RPBE run on Nb5CuSn3 (10-10) surface [P63/mcm, #193] finished: adsorption energy of atomic hydrogen at the GGA-RPBE level = -0.84 eV, *OH adsorption energy ΔE from RPBE = -1.26 eV, RPBE adsorption energy of H relative to that of OH = 0.42 eV
RPBE run on FeBi2 (110) surface [I4/mcm, #140], slab: large finished: adsorption energy of atomic hydrogen at the GGA-RPBE level = -0.295 eV
RPBE run on GaAl2Sb3 (010) surface [Cc, #9] finished: adsorption energy of atomic hydrogen at the GGA-RPBE level = 0.52 eV
RPBE run on ScRhAl [Pnma], (210) surface finished: adsorption energy of atomic hydrogen at the GGA-RPBE level = -0.438 eV, *CO adsorption energy ΔE from RPBE = -1.38 eV, RPBE adsorption energy of H relative to that of CO = 0.95 eV
RPBE run on Nb2Ni3Ga (10-13) surface [P63/mmc, #194], slab: large finished: adsorption energy of atomic hydrogen at the GGA-RPBE level = -0.622 eV
RPBE run on BiPd2Te2 (0001) surface [P63/mmc, #194] finished: adsorption energy of atomic hydrogen at the GGA-RPBE level = 0.65 eV
RPBE run on CuCr2Te4 [Fd-3m], (100) surface finished: adsorption energy of atomic hydrogen at the GGA-RPBE level = 0.16 eV, *OH adsorption energy ΔE from RPBE = 0.32 eV, RPBE adsorption energy of H relative to that of OH = -0.15 eV
RPBE run on La5Ru19As12 [P-62m], (10-10) surface finished: adsorption energy of atomic hydrogen at the GGA-RPBE level = -0.787 eV
RPBE run on Co3SnSi2 [P1], (001) surface finished: adsorption energy of atomic hydrogen at the GGA-RPBE level = -0.49 eV, adsorption energy of atomic oxygen at the GGA-RPBE level = 0.38 eV, ΔE_H* − ΔE_O* (RPBE) = -0.87 eV
RPBE run on Fe8Al (110) surface [I4/mmm, #139], slab: large finished: adsorption energy of atomic hydrogen at the GGA-RPBE level = -0.60 eV, adsorption energy of atomic nitrogen at the GGA-RPBE level = -0.95 eV, ΔE_H* − ΔE_N* (RPBE) = 0.347 eV
RPBE run on Fe5Ni4 (109) surface [I4/mmm, #139], slab: large finished: adsorption energy of atomic hydrogen at the GGA-RPBE level = -0.55 eV, adsorption energy of atomic nitrogen at the GGA-RPBE level = -0.65 eV, ΔE_H* − ΔE_N* (RPBE) = 0.09 eV
RPBE run on W2As3 (100) surface [C2/m, #12] finished: adsorption energy of atomic hydrogen at the GGA-RPBE level = 0.21 eV